Computed values

ordered AlAs0.5Sb0.5 (I-42d) was studied in HSE06, where its theoretical maximum bandgap in the neighbourhood of the Fermi energy equals 1.843 eV and its theoretical E_gap (HOMO-LUMO) equals 1.843 eV. Ge14Sb2Se19 (P1) (middle dopant pair) was studied in rVV10 (remark: doubtful: the cells may differ in a second way, such as a distortion that only some of them made, so their differences needn't come from the stated change), where its pair interaction energy E_int (negative values indicate attraction) equals -0.238 eV.